{"compound": "clean α-Al2O3(0001) slab", "system": "surface Al atom (bonded to 3 O, and to Cl of the adsorbate; 0.4 Å above the adsorbate-free surface's top heavy atom; one of 3 alike) beside the adsorbed product of the step MoCl5 → MoCl4* + Cl*, areal coverage of 0.73 per square nanometer", "method": "r2SCAN+rVV10", "remark": "the product may have lower forms", "shortest Al–O bond [angstrom]": 1.71, "longest Al-O bond distance [angstrom]": 1.82, "d(Al–Cl_ads) [angstrom]": 2.23}